W$_{4}$Hf$_{9}$S in #194, neutral S vacancy defect, at the S-rich extreme
functional: r2SCAN meta-GGA
E$_{form}$: 3.95 eV

WBaS$_{4}$ in #142, neutral W vacancy defect, at the W-rich extreme
functional: r2SCAN meta-GGA
E$_{form}$: 3.56 eV

Y$_{4}$GaO$_{10}$As in #9, neutral O vacancy defect, at the O-rich extreme
functional: r2SCAN meta-GGA
E$_{form}$: 2.56 eV

NaCa2CoN3 in Cmcm, neutral N vacancy, N-rich
functional: r2SCAN meta-GGA
E$_{form}$: 0.84 eV

SnInAgSe$_{2}$S$_{2}$ in #74, neutral Ag vacancy defect, at the Ag-rich extreme
functional: r2SCAN+rVV10
E$_{form}$: 1.29 eV

Cu$_{3}$Se$_{2}$S in #63, neutral Cu vacancy defect, at the Cu-rich extreme
functional: r2SCAN meta-GGA
E$_{form}$: 0.71 eV

Sr$_{10}$As$_{2}$Se$_{7}$ in #2, neutral Se vacancy defect, at the Se-rich extreme
functional: r2SCAN meta-GGA
E$_{form}$: 5.02 eV

V$_{2}$Cu$_{5}$CaO$_{12}$ in #201, neutral O vacancy defect, at the O-rich extreme
functional: r2SCAN meta-GGA
E$_{form}$: 0.93 eV